We ran r²SCAN on Nb₄B₃C₂ in No. 63 and found that its interband contribution to ε2 at 0.5 eV is 59, its interband contribution to ε2 at 0.75 eV is 39, its interband contribution to ε2 at 1 eV is 31, its interband contribution to ε2 at 1.25 eV is 30, its interband contribution to ε2 at 1.5 eV is 30 and its interband contribution to ε2 at 2 eV is 36.

We ran r²SCAN on RhGa₅ intermetallic in No. 140 and found that its interband contribution to ε2 at 3 eV is 22 and its interband contribution to ε2 at 5 eV is 8.3.